formula	symmetry	case	functional	remark	result
corundum (Al2O3)	-	Mg_{Al}–Zn_{Al} center, charge 0, spin 1, about C1 symmetry, nucleus: O with 3 Al at 1.87 to 2.00 Å and 1 Zn at 2.05 Å, 2.63 Å from the atom with the most spin	HSE06	-	a_iso(¹⁷O) -11.0 MHz; A_dip(¹⁷O) (A∥ = A_iso + 2A_dip) -14.2 MHz; ∫(ρ↑ − ρ↓) dV over the atom's Voronoi cell 0.166 electrons; s-projected spin magnetization within the atom's PAW sphere 0.004 electrons; PAW-sphere p spin population of the atom 0.146 electrons
monoclinic HfO2	-	point defect Bi_{Hf}, charge 0, spin 1/2, about C1 symmetry, nucleus: O with 2 Hf at 2.02 to 2.12 Å and 1 Bi at 2.12 Å, 2.12 Å from the atom with the most spin	r²SCAN on HSE06 geometries	this charge is never the stable one; in a test radical the isotropic part was over 25% off the all-electron value	a_iso(¹⁷O) -44.2 MHz; A_dip(¹⁷O) (A∥ = A_iso + 2A_dip) -18.7 MHz
HfZrO4	#7	Al_{Hf}–Sc_{Hf} center, polar orthorhombic phase, Hf and Zr in alternate (001) planes, charge -1, spin 1/2, about C1 symmetry, nucleus: O with 1 Al at 1.99 Å, 1 Hf at 2.05 Å and 1 Zr at 2.19 Å, 2.33 Å from the atom with the most spin	HSE06	this charge is never the stable one	a_iso(¹⁷O) -43.2 MHz; A_dip(¹⁷O) (A∥ = A_iso + 2A_dip) -31.0 MHz; electric quadrupole interaction constant eQV_zz/h of O-17 -2.08 MHz; quadrupole asymmetry parameter 0.45; ∫(ρ↑ − ρ↓) dV over the atom's Voronoi cell 0.184 electrons; s-projected spin magnetization within the atom's PAW sphere 0.007 electrons
m-ZrO2	-	point defect Te_{O}, charge +1, spin 1/2, on the O site with 3 Zr at a mean 2.09 Å, about C1 symmetry, nucleus: O with 3 Zr at 2.05 to 2.31 Å, 2.64 Å from the atom with the most spin	DD-PBE0 on HSE06 geometries	this charge is never the stable one	a_iso(¹⁷O) -19.9 MHz; A_dip(¹⁷O) (A∥ = A_iso + 2A_dip) -14.8 MHz; electric quadrupole interaction constant eQV_zz/h of O-17 -0.59 MHz; ∫(ρ↑ − ρ↓) dV over the atom's Voronoi cell 0.094 electrons